First-principles data

Within r²SCAN, Se substituting for N at an a-type threading edge dislocation (TED) in aluminum nitride (AlN) (space group P63mc, no. 186) (Burgers vector 1/3⟨11-20⟩, line along [0001], glide plane (1-100), core structure: 4 ring, one defect per 10.0 Å of line) is found to have a nearest-neighbour distance of Se in the bulk, charge state +1 of 2.28 Å and a q_Löwdin(Se), bulk, defect charge +1 of -0.15 e.
Within r²SCAN, Se on As's site at the Ga core of the Lomer edge dislocation in GaAs (space group F-43m) (Burgers vector 1/2⟨110⟩, line along ⟨110⟩, glide plane (001), core structure: 5/7 ring, one defect per 16.0 Å of line) (remark: the crystal between the cell's cores is strongly sheared) is found to have a nearest-neighbour distance of Se in the bulk, charge state +1 of 2.56 Å and a q_Löwdin(Se), bulk, defect charge +1 of 0.00 e.